compound & case & method & remark & result \\
\hline
Ge(100)-(2×1) with two H atoms per dimer, one at each end & C atom (in C4H12NSi; bonded to 2 H, N and C; one of 2 alike) of the adsorbed product of the step Ge-H* + SiH2(NEt2)2 → Ge-SiH2(NEt2)* + HNEt2, adsorbate coverage of 0.78 per nm² & HSE06 ΔSCF on r²SCAN+rVV10 geometries & not checked against measurements; the product may have lower forms & C 1s core-level shift (CLS) vs. gas-phase BDEAS C bonded to 2 H, N and C -0.66 eV \\
amorphous In-Ga oxide (In:Ga = 2:1) & O atom (bonded to 2 In and 1 Ga at 1.86 to 2.14 Å), defect-free, quenched sample 8 & LAK on r²SCAN geometries & such values missed their lab check; a learned potential made the glass & C_Q(¹⁷O) 4.98 MHz \\
interstitial H near the interfaces of the HfO2/SiO2/Si(001) structure & interface 2, first SiO2/HfO2 contact, site 4.8 Å inside a-HfO2, coordinated by 1 O at q = +1, by 3 Hf at q = -1 & HSE06 & one site in one model & net spin moment, q = -1 0.00 Bohr magnetons; minimum bond length at the H atom (H–Hf bond), charge state -1 2.028 Å; partial charge of the hydrogen atom from intrinsic atomic orbitals, charge state -1 -0.32 e \\
amorphous GeSe & reaction Ge-Ge + HCl → Ge-Cl + H-Ge of one molecule with one Ge-Ge bond, at one 2.6 Å bond picked for a low transition state, with the attacked Ge bonded to 3 Se and 1 Ge, and the leaving Ge to 2 Se and 1 Ge at angles of 92° and 93° to the bond, at the transition state & r²SCAN+rVV10 & a learned potential made the glass; the highest of 2 saddles; the attacked bond doesn't fully break & imag. freq. (rest of host fixed) 567 1/cm; distance of the leaving Ge from the Ge under attack 2.48 Å; distance between the attacked Ge and the Cl of the molecule 3.55 Å; Cl–H distance (Cl from the molecule, H the transferred atom) 1.80 Å; Ge···H distance (leaving atom to transferred atom) 1.64 Å \\